HSE06 gives a Ni dopant on an In site in bixbyite In2O3 (space group Ia-3, cubic) (charge 0, spin 1/2, on the In site with 6 O at a mean 2.18 Å, about Ci symmetry, nucleus: In with 6 O at 2.11 to 2.25 Å, 3.79 Å from the atom with the most spin, mean of 2 alike) (remark: the isotropic part lacks core polarization) an isotropic ¹¹⁵In hyperfine coupling a of 22.0 MHz and an axial ¹¹⁵In hyperfine coupling b (A∥ = a + 2b) of -0.19 MHz.
DD-PBE0 on HSE06 geometries predicts that a Zn monovacancy next to an O monovacancy in ZnGaInO4 (space group P2/m, monoclinic) (Ga and Zn ordered in rows, charge +1, spin 1/2, on the O site with 2 Ga and 2 Zn at a mean 1.99 Å, about C1 symmetry, nucleus: In with 6 O at 2.13 to 2.23 Å, 2.22 Å from the atom with the most spin) (remark: the isotropic part lacks core polarization) has an isotropic ¹¹⁵In hyperfine coupling a of -161 MHz and an axial ¹¹⁵In hyperfine coupling b (A∥ = a + 2b) of 1.16 MHz.